Computed values

r²SCAN run on KLaCdO3 (P21/m) finished: K 3p electron count per atom (filled states) = 5.9, mean energy of the filled potassium 3p states measured from the valence band edge = -12.10 eV, La 5d electron count per atom (filled states) = 1.2, mean energy of the filled lanthanum 5d states measured from the valence band edge = -1.81 eV, La 4f electron count per atom (filled states) = 0.3, mean energy of the filled lanthanum 4f states measured from the valence band edge = -0.86 eV
r2SCAN+rVV10 run on Tb4N2Te3 (Pnna, No. 52) finished: Te 5p electron count per atom (filled states) = 4.7, mean energy of the filled tellurium 5p states measured from the valence band edge = -2.01 eV
r²SCAN run on PuGa6 (P4/nbm, No. 125) finished: Ga 4p electron count per atom (filled states) = 1.9, normalized first moment of the occupied Ga 4p projected density of states about E_F = -3.58 eV
r²SCAN run on Ce2PaO6 (Immm, No. 71) finished: Ce 5d electron count per atom (filled states) = 1.2, normalized first moment of the occupied Ce 5d projected density of states about E_F = -5.09 eV, Ce 4f electron count per atom (filled states) = 1.0, normalized first moment of the occupied Ce 4f projected density of states about E_F = -1.86 eV, Pa 6d electron count per atom (filled states) = 1.5, normalized first moment of the occupied Pa 6d projected density of states about E_F = -5.60 eV
r²SCAN run on Nb2AuAl3 (P63/mmc) finished: Nb 4d electron count per atom (filled states) = 4.4, normalized first moment of the occupied Nb 4d projected density of states about E_F = -1.89 eV, Au 5d electron count per atom (filled states) = 9.5, normalized first moment of the occupied Au 5d projected density of states about E_F = -6.30 eV, Al 3p electron count per atom (filled states) = 2.4, normalized first moment of the occupied Al 3p projected density of states about E_F = -3.96 eV
r²SCAN run on Gd3Al5O12 (Ia-3d) finished: O 2p electron count per atom (filled states) = 5.1, mean energy of the filled oxygen 2p states measured from the valence band edge = -1.97 eV
r2SCAN+rVV10 run on C14H14N2O4 (P-1) finished: N 2p electron count per atom (filled states) = 3.6, mean energy of the filled nitrogen 2p states measured from the valence band edge = -3.80 eV
r²SCAN run on La5Ni5Cu2 (C2/m) finished: La 5d electron count per atom (filled states) = 2.4, normalized first moment of the occupied La 5d projected density of states about E_F = -2.15 eV, La 4f electron count per atom (filled states) = 0.2, normalized first moment of the occupied La 4f projected density of states about E_F = -1.60 eV, Ni 3d electron count per atom (filled states) = 8.9, normalized first moment of the occupied Ni 3d projected density of states about E_F = -1.73 eV
r²SCAN run on Na2CuAlAs2 (Ibam) finished: Cu 3d electron count per atom (filled states) = 9.8, mean energy of the filled copper 3d states measured from the valence band edge = -2.56 eV, Al 3p electron count per atom (filled states) = 2.0, As 4s electron count per atom (filled states) = 1.6, mean energy of the filled arsenic 4s states measured from the valence band edge = -10.85 eV, As 4p electron count per atom (filled states) = 4.3
r²SCAN run on Sc6Ga5Al (Immm) finished: Sc 3d electron count per atom (filled states) = 1.9, normalized first moment of the occupied Sc 3d projected density of states about E_F = -2.01 eV, Ga 4s electron count per atom (filled states) = 1.2, normalized first moment of the occupied Ga 4s projected density of states about E_F = -6.85 eV, Ga 4p electron count per atom (filled states) = 2.4, normalized first moment of the occupied Ga 4p projected density of states about E_F = -2.79 eV
r²SCAN run on LaAm5N6 (C2/m) finished: La 5d electron count per atom (filled states) = 1.4, normalized first moment of the occupied La 5d projected density of states about E_F = -2.47 eV, La 4f electron count per atom (filled states) = 0.2, normalized first moment of the occupied La 4f projected density of states about E_F = -2.13 eV, Am 6d electron count per atom (filled states) = 1.4, normalized first moment of the occupied Am 6d projected density of states about E_F = -2.54 eV
r2SCAN+rVV10 run on KNdGeS4 (P21) finished: K 3p electron count per atom (filled states) = 6.0, mean energy of the filled potassium 3p states measured from the valence band edge = -12.78 eV, Nd 5d electron count per atom (filled states) = 1.7, Ge 4s electron count per atom (filled states) = 1.1, mean energy of the filled germanium 4s states measured from the valence band edge = -9.76 eV, Ge 4p electron count per atom (filled states) = 2.2
r²SCAN run on Fr2Tl3F5 (C2/m, No. 12) finished: Tl 6s electron count per atom (filled states) = 1.8, mean energy of the filled thallium 6s states measured from the valence band edge = -2.92 eV, Tl 6p electron count per atom (filled states) = 0.6, mean energy of the filled thallium 6p states measured from the valence band edge = -3.25 eV, F 2p electron count per atom (filled states) = 5.7, mean energy of the filled fluorine 2p states measured from the valence band edge = -2.30 eV
r²SCAN run on La6Pt4Sn (Cmcm) finished: Sn 5s electron count per atom (filled states) = 1.4, normalized first moment of the occupied Sn 5s projected density of states about E_F = -6.88 eV, Sn 5p electron count per atom (filled states) = 3.0, normalized first moment of the occupied Sn 5p projected density of states about E_F = -1.39 eV
r²SCAN run on Sr2LaGa11O20 (Cm, No. 8) finished: La 5d electron count per atom (filled states) = 1.0, mean energy of the filled lanthanum 5d states measured from the valence band edge = -2.44 eV, La 4f electron count per atom (filled states) = 0.2, mean energy of the filled lanthanum 4f states measured from the valence band edge = -1.66 eV, Ga 4s electron count per atom (filled states) = 0.5, mean energy of the filled gallium 4s states measured from the valence band edge = -5.37 eV
r2SCAN+U run on Co2Ti3P6TeO24 (R3, No. 146) finished: Te 5s electron count per atom (filled states) = 1.7, mean energy of the filled tellurium 5s states measured from the valence band edge = -10.46 eV, Te 5p electron count per atom (filled states) = 1.7, mean energy of the filled tellurium 5p states measured from the valence band edge = -8.03 eV, O 2p electron count per atom (filled states) = 5.0, mean energy of the filled oxygen 2p states measured from the valence band edge = -5.34 eV
r²SCAN run on YNb2Fe9 (R-3m) finished: Y 4d electron count per atom (filled states) = 2.4, normalized first moment of the occupied Y 4d projected density of states about E_F = -2.43 eV, Nb 4d electron count per atom (filled states) = 4.3, normalized first moment of the occupied Nb 4d projected density of states about E_F = -2.56 eV, Fe 3d electron count per atom (filled states) = 6.8, normalized first moment of the occupied Fe 3d projected density of states about E_F = -2.51 eV
r²SCAN run on Ni3VSe3S (R3m) finished: S 3p electron count per atom (filled states) = 4.6, normalized first moment of the occupied S 3p projected density of states about E_F = -4.57 eV
r2SCAN+rVV10 run on C16H14N2O6S2 (P2_1/c, No. 14) finished: C 2p electron count per atom (filled states) = 2.8, mean energy of the filled carbon 2p states measured from the valence band edge = -4.16 eV, H 1s electron count per atom (filled states) = 0.7, mean energy of the filled hydrogen 1s states measured from the valence band edge = -5.41 eV, O 2p electron count per atom (filled states) = 4.7, mean energy of the filled oxygen 2p states measured from the valence band edge = -3.01 eV
r²SCAN run on Ba2Au7Ga2 (C2/m, No. 12) finished: Ba 5p electron count per atom (filled states) = 6.0, normalized first moment of the occupied Ba 5p projected density of states about E_F = -13.93 eV, Au 5d electron count per atom (filled states) = 9.7, normalized first moment of the occupied Au 5d projected density of states about E_F = -4.47 eV, Ga 4s electron count per atom (filled states) = 1.4, normalized first moment of the occupied Ga 4s projected density of states about E_F = -6.74 eV
r2SCAN+rVV10 run on Rb3YNp2S6 (C2/m) finished: Rb 4p electron count per atom (filled states) = 6.0, mean energy of the filled rubidium 4p states measured from the valence band edge = -11.94 eV, Y 4d electron count per atom (filled states) = 1.7, Np 6d electron count per atom (filled states) = 1.9, Np 5f electron count per atom (filled states) = 4.2, mean energy of the filled neptunium 5f states measured from the valence band edge = -0.70 eV
r²SCAN run on CsRbK2V2O7 (C2/m, No. 12) finished: V 3d electron count per atom (filled states) = 3.0, mean energy of the filled vanadium 3d states measured from the valence band edge = -2.58 eV, O 2p electron count per atom (filled states) = 4.9, mean energy of the filled oxygen 2p states measured from the valence band edge = -1.55 eV
r²SCAN run on CaMg2As2 (P-3m1) finished: As 4s electron count per atom (filled states) = 1.8, mean energy of the filled arsenic 4s states measured from the valence band edge = -10.11 eV, As 4p electron count per atom (filled states) = 5.0, mean energy of the filled arsenic 4p states measured from the valence band edge = -1.95 eV
r²SCAN run on SrRhCuAs2 (I-4m2, No. 119) finished: Rh 4d electron count per atom (filled states) = 8.4, normalized first moment of the occupied Rh 4d projected density of states about E_F = -2.69 eV, Cu 3d electron count per atom (filled states) = 9.7, normalized first moment of the occupied Cu 3d projected density of states about E_F = -3.26 eV, As 4s electron count per atom (filled states) = 1.7, normalized first moment of the occupied As 4s projected density of states about E_F = -11.58 eV
r2SCAN+rVV10 run on germanium difluoride (GeF2) (P2_12_12_1, No. 19) finished: Ge 4s electron count per atom (filled states) = 1.7, mean energy of the filled germanium 4s states measured from the valence band edge = -3.82 eV, Ge 4p electron count per atom (filled states) = 1.0, mean energy of the filled germanium 4p states measured from the valence band edge = -3.48 eV, F 2p electron count per atom (filled states) = 5.6, mean energy of the filled fluorine 2p states measured from the valence band edge = -4.19 eV
r²SCAN run on Sr4Th3ZrN8 (R-3m, No. 166) finished: N 2p electron count per atom (filled states) = 4.3, mean energy of the filled nitrogen 2p states measured from the valence band edge = -1.67 eV
r²SCAN run on Fr2KAmF6 (Fm-3m, No. 225) finished: F 2p electron count per atom (filled states) = 5.6, mean energy of the filled fluorine 2p states measured from the valence band edge = -4.72 eV
r²SCAN run on beryllium sulfide (BeS) (P4_2/mnm, No. 136) finished: S 3p electron count per atom (filled states) = 4.5, mean energy of the filled sulfur 3p states measured from the valence band edge = -2.71 eV
r²SCAN run on Hf2ZrCoIr2Al3 (Amm2, No. 38) finished: Hf 5d electron count per atom (filled states) = 3.0, normalized first moment of the occupied Hf 5d projected density of states about E_F = -2.89 eV, Zr 4d electron count per atom (filled states) = 3.0, normalized first moment of the occupied Zr 4d projected density of states about E_F = -2.70 eV, Co 3d electron count per atom (filled states) = 8.0, normalized first moment of the occupied Co 3d projected density of states about E_F = -1.95 eV
r2SCAN+rVV10 run on Ba6Bi2NS (Fm-3m) finished: N 2p electron count per atom (filled states) = 4.8, normalized first moment of the occupied N 2p projected density of states about E_F = -2.33 eV, S 3p electron count per atom (filled states) = 5.3, normalized first moment of the occupied S 3p projected density of states about E_F = -4.30 eV
r2SCAN+U run on HfTiF6 (R-3m, No. 166) finished: Hf 5d electron count per atom (filled states) = 1.4, mean energy of the filled hafnium 5d states measured from the valence band edge = -8.28 eV, Ti 3d electron count per atom (filled states) = 2.4, mean energy of the filled titanium 3d states measured from the valence band edge = -1.19 eV, F 2p electron count per atom (filled states) = 5.6, mean energy of the filled fluorine 2p states measured from the valence band edge = -7.36 eV
r2SCAN+rVV10 run on CH6CaN2O10Re2 (P-1, No. 2) finished: N 2p electron count per atom (filled states) = 4.2, mean energy of the filled nitrogen 2p states measured from the valence band edge = -4.59 eV, H 1s electron count per atom (filled states) = 0.4, mean energy of the filled hydrogen 1s states measured from the valence band edge = -6.94 eV